Calculated properties

B2 YIr by r2SCAN => Y-4d N(E<sub>F</sub>) per eV per Y atom 0.11, Ir-5d N(E<sub>F</sub>) per eV per Ir atom 0.31
tetragonal Cr1 Rb4 Se4 (P4<sub>2</sub>/nmc) by r2SCAN+rVV10 => EFG tensor eigenvalue V<sub>zz</sub> for Rb 2.82 ×10²¹ V/m², η of the EFG at Rb 0.54, unsigned quadrupole coupling constant (QCC) of Rb 9.10 MHz, Rb NQR frequency ν<sub>NQR</sub> (highest line) 4.77 MHz, EFG tensor eigenvalue V<sub>zz</sub> for Cr 1.47 ×10²¹ V/m², η of the EFG at Cr 0.00